Computed values

NiVAs [Pnma], [100] axis strained uniaxially by +1%
functional: r²SCAN
longest distance from As to its first shell of neighbours: 2.640 Å
mean transverse strain: -0.288 %